When monoclinic ReAu3Cu (space group C2/c) (-3% biaxial strain in the (100) plane, other dimensions held) is calculated with HSE06 (remark: doubtful), the energy relative to the unstrained cell is 39.41 meV/atom and the mean in-plane stress, positive in tension is -14.33 GPa.

We ran MACE-MPA-0+D3(BJ) (machine-learned potential) on triclinic YBrClI (space group P-1) (+0.5% uniaxial strain along [010]) and found that its energy relative to the unstrained cell is 0.113 meV/atom and its uniaxial stress, positive in tension is 0.240 GPa.

When orthorhombic In3AlSbP2As (space group Ima2) (-2% biaxial strain in the (001) plane) is calculated with r2SCAN, the energy relative to the unstrained cell is 6.278 meV/atom and the mean in-plane stress, positive in tension is -1.882 GPa.

We ran r2SCAN+D3(BJ) on monoclinic C6H6N2O4S (space group Cc) (+2.25% shear strain between [001] and [010]) and found that its energy relative to the unstrained cell is 0.053 meV/atom and its shear stress is 0.061 GPa.

When Cd2SeTe (space group P3m1) (+1% biaxial strain in the (11-20) plane) is calculated with r2SCAN, the energy relative to the unstrained cell is 1.101 meV/atom and the mean in-plane stress, positive in tension is 0.660 GPa.

We ran r2SCAN on tetragonal La8As4Sb3P (space group I4/mmm) (+3% uniaxial strain along [001]) and found that its energy relative to the unstrained cell is 10.88 meV/atom and its uniaxial stress, positive in tension is 3.495 GPa.

We ran r2SCAN on orthorhombic LaTaO4 (space group Cmc21) (+2.25% shear strain between [001] and [100]) and found that its energy relative to the unstrained cell is 2.264 meV/atom and its shear stress is 2.347 GPa.

We ran r2SCAN on orthorhombic In2O3 (space group Cmc21) (-3% biaxial strain in the (001) plane) and found that its energy relative to the unstrained cell is 10.17 meV/atom and its mean in-plane stress, positive in tension is -2.643 GPa.

We ran r2SCAN on orthorhombic SrCaMg2Zn2Ge4 (space group C222) (-1% uniaxial strain along [001]) and found that its energy relative to the unstrained cell is 0.582 meV/atom and its uniaxial stress, positive in tension is -0.765 GPa.

We ran Stillinger-Weber (force field) on monoclinic Cd3HgSe4 (space group Pm) (-3.6% biaxial strain in the (100) plane, other dimensions held) and found that its energy relative to the unstrained cell is 30.49 meV/atom and its mean in-plane stress, positive in tension is -5.210 GPa.

We ran r2SCAN on 3C-Ag (-1.5% biaxial strain in the (110) plane) (remark: doubtful) and found that its energy relative to the unstrained cell is 3.854 meV/atom.

When Ti2Sn (space group P63/mmc) (+2.4% biaxial strain in the (10-10) plane, other dimensions held) is calculated with HSE06, the energy relative to the unstrained cell is 18.43 meV/atom and the mean in-plane stress, positive in tension is 6.411 GPa.

When Sn5Si3 (space group P-4m2) (+3.38% shear strain between [110] and [001]) is calculated with MACE-MPA-0 (machine-learned potential), the energy relative to the unstrained cell is 1.988 meV/atom and the shear stress is 0.654 GPa.

When NiAs-type MgTe (+4.5% biaxial strain in the (0001) plane, other dimensions held) is calculated with PET-OMAD-S (machine-learned potential), the energy relative to the unstrained cell is 34.11 meV/atom and the mean in-plane stress, positive in tension is 4.281 GPa.

When tetragonal In2Ga3As4Sb (space group I-4m2) (-1% uniaxial strain along [100]) is calculated with r2SCAN, the energy relative to the unstrained cell is 0.829 meV/atom and the uniaxial stress, positive in tension is -0.960 GPa.

When cubic Rb3CoH6 (space group Fm-3m) (+2.4% biaxial strain in the (111) plane) is calculated with SevenNet-l3i5 (machine-learned potential), the energy relative to the unstrained cell is 2.687 meV/atom and the mean in-plane stress, positive in tension is 1.048 GPa.

We ran LDA on trigonal GeSi5 (space group P3m1) (+2.4% uniaxial strain along [11-20]) and found that its energy relative to the unstrained cell is 5.395 meV/atom and its uniaxial stress, positive in tension is 3.450 GPa.

We ran rigid-ion Morse (force field) on tetragonal Sr2Sc2O5 (space group P4/mmm) (-0.75% biaxial strain in the (100) plane) and found that its energy relative to the unstrained cell is 0.793 meV/atom and its mean in-plane stress, positive in tension is -1.180 GPa.

We ran PBEsol on tetragonal Ag3PS4 (space group I-42m) (-2% biaxial strain in the (001) plane) and found that its energy relative to the unstrained cell is 2.849 meV/atom and its mean in-plane stress, positive in tension is -1.079 GPa.

When InAl4N2P3 (space group R3m) (+2% biaxial strain in the (0001) plane) is calculated with SevenNet-0+D3(BJ) (machine-learned potential), the energy relative to the unstrained cell is 7.003 meV/atom and the mean in-plane stress, positive in tension is 3.258 GPa.

We ran PBEsol on chalcopyrite ZnGeAs2 (space group I-42d) (+3% biaxial strain in the (100) plane, other dimensions held) and found that its energy relative to the unstrained cell is 16.41 meV/atom and its mean in-plane stress, positive in tension is 4.008 GPa.

When tetragonal Be8CoIrAl2 (space group P-4m2) (-0.5% uniaxial strain along [100]) is calculated with PET-OMAD-S (machine-learned potential), the energy relative to the unstrained cell is 0.206 meV/atom and the uniaxial stress, positive in tension is -1.535 GPa.

When trigonal GaAl5P6 (space group P31m) (+1% uniaxial strain along [11-20]) is calculated with SevenNet-l3i5 (machine-learned potential), the energy relative to the unstrained cell is 0.735 meV/atom and the uniaxial stress, positive in tension is 1.133 GPa.

When cubic Cs2SiH6 (space group Fm-3m) (-2% uniaxial strain along [001]) is calculated with r2SCAN, the energy relative to the unstrained cell is 0.534 meV/atom and the uniaxial stress, positive in tension is -0.429 GPa.

When monoclinic Ge7Si (space group Cm) (+1.5% uniaxial strain along [100]) is calculated with LDA, the energy relative to the unstrained cell is 2.143 meV/atom and the uniaxial stress, positive in tension is 2.078 GPa.

When KGaGeO4 (space group I-4) (-2% uniaxial strain along [110]) is calculated with PBEsol, the energy relative to the unstrained cell is 1.339 meV/atom and the uniaxial stress, positive in tension is -1.204 GPa.

When monoclinic CaAu2GeS2Se2 (space group C2) (-1.2% biaxial strain in the (100) plane) is calculated with MACE-MPA-0+D3(BJ) (machine-learned potential), the energy relative to the unstrained cell is 0.726 meV/atom and the mean in-plane stress, positive in tension is -0.423 GPa.

We ran MACE-MPA-0 (machine-learned potential) on hexagonal Ti4AlN3 (space group P63/mmc) (-2.4% biaxial strain in the (0001) plane) and found that its energy relative to the unstrained cell is 17.02 meV/atom and its mean in-plane stress, positive in tension is -10.55 GPa.

We ran HISS on orthorhombic TaWMo4CuIr (space group Pmm2) (+3% biaxial strain in the (010) plane) and found that its energy relative to the unstrained cell is 46.24 meV/atom and its mean in-plane stress, positive in tension is 13.84 GPa.

When β-InSe (space group P63/mmc) (+2.4% shear strain between [1-100] and [11-20]) is calculated with rev-vdW-DF2, the energy relative to the unstrained cell is 1.124 meV/atom and the shear stress is 0.501 GPa.

We ran MACE-MPA-0 (machine-learned potential) on KRuO3 (space group R-3) (+1.5% biaxial strain in the (0001) plane) and found that its energy relative to the unstrained cell is 4.631 meV/atom and its mean in-plane stress, positive in tension is 3.194 GPa.

We ran PET-OMat-S+D3(BJ) (machine-learned potential) on trigonal Ga5Al3TeSe7 (space group P3m1) (-2.25% biaxial strain in the (0001) plane) and found that its energy relative to the unstrained cell is 8.873 meV/atom and its mean in-plane stress, positive in tension is -2.610 GPa.